Computed values

crystal & symmetry & theory & result \\
\hline
Ca$_{2}$CdZnZr$_{2}$Ti$_{2}$O$_{12}$ & P4$_{2}$ & r²SCAN & mass per unit volume 5.19 g/cm³; energy above the lowest-energy combination of other phases 47 meV/atom; cohesive energy E$_{c}$ 6.17 eV/atom \\
DyNi4Si & Cmmm & r²SCAN & mass per unit volume 8.91 g/cm³; energy above the lowest-energy combination of other phases -58 meV/atom; N(E$_{F}$) 0.58 per eV per atom \\
Sc$_{6}$Sn$_{2}$N & Fm-3m & r²SCAN & mass per unit volume 4.78 g/cm³; energy above the lowest-energy combination of other phases 35 meV/atom; cohesive energy E$_{c}$ 4.85 eV/atom; N(E$_{F}$) 0.61 per eV per atom \\
TiWC$_{2}$ & P4/mmm & GGA-PBEsol & mass per unit volume 10.63 g/cm³; N(E$_{F}$) 0.37 per eV per atom \\